Computed values

ordered Sr$_{0.75}$Ca$_{0.25}$FeO$_{3}$ in P4/mmm, #123 was studied in r2SCAN meta-GGA, where its Curie temperature equals 485 K, its mean field temperature equals 882 K, its Curie Weiss temperature equals 882 K and its magnon bandwidth equals 271 meV.

RuHfSr$_{3}$O$_{7}$ in I4mm, #107 was studied in r2SCAN meta-GGA, where its Curie temperature equals 153 K.

MnCo2NiGa4 in R-3m was studied in r2SCAN meta-GGA, where its Curie temperature equals 386 K, its magnon bandwidth equals 552 meV, its spin wave stiffness equals 298 meV Å² and its exchange stiffness equals 6.8 pJ/m.

Within r2SCAN meta-GGA, FeTi$_{6}$S$_{2}$ in P$\bar{6}$2m, #189 is found to have a Curie temperature of 178 K.

IrCaSrO$_{6}$ in P$\bar{3}$1c, #163 was studied in r2SCAN meta-GGA, where its Curie temperature equals 137 K, its spin wave stiffness equals 355 meV Å² and its exchange stiffness equals 1.0 pJ/m.

Within r2SCAN meta-GGA, Zn$_{3}$CrHf$_{4}$ in P4/mmm, #123 is found to have a Curie temperature of 346 K, a mean field temperature of 609 K, a Curie Weiss temperature of 609 K and a magnon bandwidth of 433 meV.

Within r2SCAN meta-GGA, AlAuNb$_{6}$ in Pm$\bar{3}$, #200 is found to have a Curie temperature of 60 K, a mean field temperature of 68 K, a Curie Weiss temperature of 68 K and a magnon bandwidth of 159 meV.

Sn$_{4}$Ti$_{6}$Y in R$\bar{3}$m, #166 was studied in r2SCAN meta-GGA, where its Curie temperature equals 232 K, its mean field temperature equals 340 K, its Curie Weiss temperature equals 340 K and its magnon bandwidth equals 290 meV.

Within r2SCAN meta-GGA, Cu$_{2}$Ba$_{2}$SbO$_{6}$ in C2/m, #12 is found to have a Curie temperature of 38 K, a spin wave stiffness of 140 meV Å² and an exchange stiffness of 0.35 pJ/m.

Within r2SCAN meta-GGA, Ca2CrNi3P4 in P-4m2 is found to have a Curie temperature of 336 K, a spin wave stiffness of 392 meV Å² and an exchange stiffness of 2.8 pJ/m.

Ni$_{5}$Hf in Cmmm, #65 was studied in r2SCAN meta-GGA, where its Curie temperature equals 118 K, its mean field temperature equals 152 K, its Curie Weiss temperature equals 148 K, its spin wave stiffness equals 605 meV Å² and its exchange stiffness equals 4.3 pJ/m.

Within r2SCAN meta-GGA, MnCr$_{4}$Nb$_{5}$ in P4/mmm, #123 is found to have a Curie temperature of 405 K and a magnon bandwidth of 606 meV.

Within r2SCAN meta-GGA, HfZrMnFe in F-43m is found to have a Curie temperature of 913 K, a mean field temperature of 1170 K, a Curie Weiss temperature of 1170 K, a magnon bandwidth of 387 meV, a spin wave stiffness of 908 meV Å² and an exchange stiffness of 20 pJ/m.

Within r2SCAN meta-GGA, Bi$_{2}$SnLa$_{4}$ in I$\bar{4}$2d, #122 is found to have a Curie temperature of 191 K, a mean field temperature of 259 K, a Curie Weiss temperature of 259 K and a magnon bandwidth of 442 meV.

cubic double perovskite ReCaBa$_{2}$O$_{6}$ was studied in r2SCAN meta-GGA, where its Curie temperature equals 170 K, its mean field temperature equals 273 K, its Curie Weiss temperature equals 273 K and its magnon bandwidth equals 214 meV.

ZrScF$_{6}$ in Fm$\bar{3}$m, #225 was studied in r2SCAN meta-GGA, where its Curie temperature equals 223 K, its mean field temperature equals 291 K, its Curie Weiss temperature equals 291 K, its spin wave stiffness equals 653 meV Å² and its exchange stiffness equals 1.9 pJ/m.